## wurtzite GaN [P63mc], K on Ga's site, charge -1, spin 1/2, about Cs symmetry, nucleus: Ga with 4 N at 1.94 to 1.95 Å, 3.27 Å from the atom with the most spin
DD-PBE0 on HSE06 geometries results
⁶⁹Ga nuclear quadrupole coupling eQV_zz/h: 3.54 MHz
local spin population from Voronoi analysis: -0.002 electrons

## hexagonal zinc oxide [P63mc], wurtzite phase, tensile loading in the [0001] direction under 4 GPa constant confining pressure, remaining stresses relaxed, stress and strain measured from the hydrostatically compressed state
r2SCAN results
enthalpy change ΔH at a tensile strain of 15%: 138.1 meV/atom
enthalpy change ΔH at a tensile strain of 17.5%: 189.4 meV/atom
enthalpy change ΔH at a tensile strain of 18.8%: 217.3 meV/atom
enthalpy change ΔH at a tensile strain of 20%: 245.8 meV/atom
enthalpy change ΔH at a tensile strain of 21.2%: 274.0 meV/atom
enthalpy change ΔH at a tensile strain of 22.5%: 292.4 meV/atom

## amorphous InGaZnO4 with a low mass density of 4.75 g cm⁻³, In atom (neighbours O at 2.10, 2.11, 2.28, 2.29 and 2.32 Å; H at 1.90 Å; nearest metal In at 3.00 Å; 1.9 Å from the defect) at an O vacancy holding one H (charge 0; as H on metal; the missing O was bonded to 2 In and 1 Zn; nearest metals In at 1.6 Å, Zn at 2.4 Å, In at 2.4 Å, Ga at 3.0 Å and In at 3.7 Å)
LAK on r2SCAN geometries results
remark: not checked against measurements; a learned potential made the glass; it may ionize in a larger cell; the isotropic part lacks core polarization; this form is never the stable one in HSE06
¹¹⁵In hyperfine tensor average (Axx + Ayy + Azz)/3: 654 MHz
smallest-magnitude principal value of the ¹¹⁵In hyperfine tensor: 629 MHz
second-strongest principal hyperfine coupling to the indium-115 nucleus: 631 MHz
principal ¹¹⁵In hyperfine coupling constant of greatest magnitude: 703 MHz

## orthorhombic molybdenum mononitride [Pnma], Re dissolved, rich limits from the elemental reference phases or the onset of spontaneous vacancy formation, neglecting secondary compound phases
PBEsol on r2SCAN geometries results
remark: not checked against measurements; the perfect host can distort, which makes this less sure; this route is in doubt
activation energy for interstitial diffusion at equilibrium under Mo-rich conditions, referenced to the most stable site: 10.54 eV
activation energy for interstitial diffusion at equilibrium under N-rich conditions, referenced to the most stable site: 11.61 eV

## ZB gallium arsenide, (Mg_{Ga}–As_{Ga}) defect complex, charge -1, atom: Mg with 4 As at 2.53 to 2.55 Å, part of the defect
HSE06 ΔSCF on r2SCAN geometries results
remark: such values missed their lab check, which had only other elements; one k-point can split like atoms by about 0.3 eV; the frozen core may make Mg's shifts 10 to 20% too large
Mg 2p binding energy minus that of magnesium substituting for gallium in charge state -1: 0.12 eV

## indium gallium oxide (amorphous, 3 In per 1 Ga), H atom (of a hydroxyl; nearest O at 0.977 and 1.99 Å; its O has Ga at 1.85 Å (which has 4 O), In at 2.27 Å (6 O), In at 2.40 Å (6 O)) at interstitial H (charge -1; as a hydroxyl; nearest metals Ga at 2.3 Å, In at 2.6 Å, In at 2.8 Å, Ga at 3.0 Å and In at 3.3 Å)
r2SCAN results
remark: such values missed their lab check, which had only other elements; a learned potential made the glass; the structure isn't a minimum in HSE06; it may ionize in a larger cell; metals trap two of the electrons, and in HSE06 such forms are almost never as stable as charge +1; includes a lasting rearrangement of the glass
²H NMR quadrupolar coupling parameter C_Q: 0.260 MHz
EFG tensor asymmetry: 0.07

## bare Rh(111) surface, W atom (in Cl3W; bonded to 3 Cl, and to 4 Rh of the surface) of the adsorbed product of the step WCl4* → WCl3* + Cl* (earlier: WCl5 dissociates at its bond to Cl), 1.01 nm⁻² coverage
r2SCAN ΔSCF on r2SCAN+rVV10 geometries results
remark: not checked against measurements; the product may have lower forms; less sure for a transition metal in a compound
XPS chemical shift of W 4f7/2 vs. W bonded to 6 F in WF6(g) (adsorbate-free surface work function added): -8.32 eV
initial-state W 4f7/2 binding energy shift (vs. W bound to 6 F in gaseous WF6, work function of the adsorbate-free surface added): -3.92 eV
final-state (FS) term of the W 4f7/2 CLS (ref. W bound to 6 F in WF6 gas, adsorbate-free surface WF added): -4.40 eV

## amorphous Ga-Zn oxide (Ga:Zn = 1:5), Zn atom (bonded to 4 O; 3.01 Å from the defect) at an O vacancy holding one H (charge +1; as H on metal; the missing O was bonded to 2 Ga and 1 Zn; nearest metals Ga at 1.9 Å, Ga at 2.0 Å, Zn at 2.6 Å, Zn at 3.0 Å and Zn at 3.4 Å)
HSE06 on r2SCAN geometries results
remark: such values missed their lab check; a learned potential made the glass; the sign means little, as η is near 1
⁶⁷Zn quadrupolar coupling constant C_Q: -9.6 MHz

## hydrogenated amorphous silicon, with 10% H (modelled as H12Si108), reaction Si-H + HCl → Si-Cl + H2 of one molecule with one Si-H bond, at one 1.49 Å bond picked as typical, with the attacked Si bonded to 2 H and 2 Si, and the leaving H to 1 Si
transition-state theory on r2SCAN+rVV10 results
remark: not checked against measurements; a learned potential made the glass; no tunnelling or back reaction
pre-exponential factor including the ZPE term at 25 °C (log10 of the value in s⁻¹): 13.2
base-10 logarithm of the unimolecular rate constant in s⁻¹ for reaction of the pre-reactive complex at 400 °C: 12.8
pre-exponential factor including the ZPE term at 400 °C (log10 of the value in s⁻¹): 13.3
base-10 logarithm of the unimolecular rate constant in s⁻¹ for reaction of the pre-reactive complex at 900 °C: 13.1
pre-exponential factor including the ZPE term at 900 °C (log10 of the value in s⁻¹): 13.4

## gaseous Mo(vtms)(CO)4, name: tetracarbonyl(vinyltrimethylsilane)molybdenum
ωB97M-V//ωB97X-D3(BJ) results
remark: not checked against measurements; far from the other functionals; a structure keeps a stray imaginary mode
IE_ad: 7.04 eV

## (101) surface of α-cristobalite SiO2 with 4.9 Q³ silanols/nm², band of the O-H stretch of OH bonded to Hf and Zn (one mode per cell) at the reacting site after the step Hf-O-H* + ZnEt2 → Hf-O-ZnEt* + C2H6 (earlier: HfCl4 binds at O-H and loses Cl as HCl, then H2O replaces the grafted group's Cl with OH, releasing HCl (three times)), cell area 1.6 nm²
rev-vdW-DF2 results
remark: such values missed their lab check in r2SCAN+rVV10; the product may have lower forms
harmonic frequency ω: 3738 cm^-1

## pristine monoclinic ZrO2(-111), surface Zr atom (bonded to 6 O, and to O of the adsorbate; 1.3 Å below the adsorbate-free surface's top heavy atom; one of 3 alike) beside intact adsorbed Si(OEt)4, 0.75 nm⁻² coverage
r2SCAN ΔSCF on r2SCAN+rVV10 geometries results
remark: its lab check passed, but had no case like this; less sure for a transition metal in a compound
ΔBE(Zr 3d5/2) vs. the substrate peak: 0.17 eV
Zr 3d5/2 core-level shift excluding final-state screening, relative to the same line of the substrate: 0.09 eV
Zr 3d5/2 final-state shift vs. the substrate line: 0.08 eV

## unpassivated In0.5Ga0.5As(110) surface, etch step HF(g) → F (on 1 Ga) + H (on 1 As) (HF splitting its H-F bond, starting over Ga and As), 1.46 nm² surface cell
r2SCAN+rVV10 results
remark: its k-points omit Γ, so the gap may be too wide; the alloy is an ordered stand-in
slab HOMO energy vs. vacuum before the reaction step: -5.39 eV
vacuum-aligned LUMO level of the starting slab: -3.75 eV

## product complex of the gas-phase ligand exchange Sb(N(CH3)2)3 + SiH2Cl2 → Sb(N(CH3)2)2Cl + SiH2ClN(CH3)2, singlet spin state
ωB97X-D3(BJ) results
Si-N internuclear distance for the bond formed in going from reactants to products: 1.72 angstrom
Mayer bond order (MBO) of the Si–N bond created during the reaction: 1.04

## In vacancy near the pseudomorphic In0.5Ga0.5As/InP(001) interface, 6.7 Å inside the InP layer from interface no. 1, 4-fold P coordination
HSE06 results
remark: one site in one model; one charge is only metastable; the defect moves or rebonds away from this site; not converged with the cell's size; this method missed its lab check
Fermi level position above the In0.5Ga0.5As VBM where the stable charge state changes between 0 and -1: 0.78 eV
E_CBM(In0.5Ga0.5As) − ε(0/-1): -0.27 eV
Fermi level position above the InP VBM where the stable charge state changes between 0 and -1: 1.24 eV
E_CBM(InP) − ε(0/-1): 0.08 eV

## pristine Au(111) surface, reaction WF6 → WF5* + F* (dissociative adsorption), 1.16 nm² surface cell
r2SCAN+rVV10 results
remark: a structure isn't fully relaxed
zero-point vibrational contribution to the energy of reaction, with the separated reactants as the zero of energy and the product as the final state: -0.04 eV

## amorphous mixed oxide of indium, gallium and zinc in the atomic proportions 2:2:1, O atom (of a hydroxyl; neighbours Zn at 2.04 Å (which has 5 O), In at 2.23 Å (6 O), In at 2.38 Å (7 O); H at 0.970 Å; 0.97 Å from the defect) at interstitial H (charge +1; as a hydroxyl; nearest metals In at 2.5 Å, In at 2.7 Å, In at 2.7 Å, In at 2.7 Å and Zn at 2.7 Å), 1 eV line broadening, absolute energy scale set by the measured peak of ZnO
r2SCAN with a full core hole results
remark: not checked against measurements; a learned potential made the glass; includes a lasting rearrangement of the glass
O K-edge XANES peak height (absolute cross section, peak 1 of 2): 1.25 Mb
O K-edge absorption cross section at the 2nd of 2 peaks: 0.61 Mb

## clean anatase TiO2(101) surface, ordered monolayer of the thiol C6H5F9S (R-SH → RS* + H*, R = 1H,1H,2H,2H-perfluorohexyl, H* on a surface anion), surface density 3.45 molecules per nm², 2 in each cell
r2SCAN+rVV10 on rev-vdW-DF2 geometries results
remark: this kind of calculation missed its lab check; such changes were mostly too negative; protons moved, so the layer isn't quite the equation's product
surface-dipole contribution to the work function change on coating (vacuum-level step, no band bending): -0.56 eV

## Si(111):OH (1 ML OH on the top Si atoms) after substitution of 7.8 OH nm⁻² by F, removal of one surface atom as SiF4(g), 1.15 nm² surface cell
rev-vdW-DF2//r2SCAN+rVV10 results
remark: not checked against measurements; an upper bound
energy required for removal at the least strongly held site found, any ligands being taken from the surface: 4.44 eV

## gas-phase dissociation YCl3(thf)⁺ → YCl3⁺ + THF, thf: tetrahydrofuran
ωB97M-V//ωB97X-D3(BJ) results
remark: not checked against measurements
ΔE_diss(0 K): 2.51 eV

## SiH3Cl adsorbed on Si-terminated PtSi(011) (axes b < a < c) precovered with 3.8 CH3 per nm², surface cell area 1.58 nm²
rev-vdW-DF2 results
net adsorbate charge (Bader partitioning of the electron density): -0.04 e
ΔΦ (after minus before adsorption): 0.02 eV
highest harmonic vibrational frequency of the adsorbate: 2178 cm^-1

## amorphous In-Ga-Zn oxide (In:Ga:Zn = 3:2:1), O atom (neighbours Ga at 1.79 Å (which has 4 O), Zn at 1.99 Å (5 O), In at 2.17 Å (6 O); 3.92 Å from the defect) at an O vacancy (charge 0; the missing O was bonded to 2 In, 1 Ga and 1 Zn; nearest metals In at 1.7 Å, Ga at 1.8 Å, Zn at 2.2 Å, In at 2.4 Å and In at 3.4 Å), 1 eV broadening, energy scale calibrated to ZnO's measured peak
r2SCAN with a full core hole results
remark: such values missed their lab check; a learned potential made the glass
E_onset (O K-edge, σ = 0.25 Mb): 531.63 eV
O K-edge XAS centroid (528–548 eV): 538.43 eV
position of the 1st of 3 absorption peaks at the O K edge: 534.6 eV
O K-edge XAS peak position (peak 2 of 3): 536.7 eV
energy position of peak 3 of 3 in the O K-edge absorption spectrum: 539.1 eV

## clean β-Ga2O3(010) surface, surface Ga atom (bonded to 5 O; 1.7 Å below the adsorbate-free surface's top heavy atom) beside reacted SiHMe3 (split into C3H9Si (on O) and H (on Ga)), 0.73 nm⁻² coverage
r2SCAN on r2SCAN+rVV10 geometries results
remark: the surface is metastable, as it has a lower form; other products may be lower
ground-state partial charge on Ga from Bader analysis: 1.93 e
Ga Bader charge (core-hole state, incl. hole charge): 2.32 e

## one Sr atom on a free-standing trigonal-prismatic (1H) WS2 monolayer with two adjacent S top-bottom pairs missing
HSE06+rVV10 on r2SCAN+rVV10 geometries results
remark: the same calculation in r2SCAN+rVV10 missed its lab check
depth of the deepest binding site below the free-atom energy (positive if bound): 4.16 eV
transition-state energy for penetration relative to the free atom: 0.67 eV
relative energy of the deepest site (zero: adatom on pristine sheet): -3.11 eV
relative energy of the pass-through transition state (zero: adatom on pristine sheet): 1.72 eV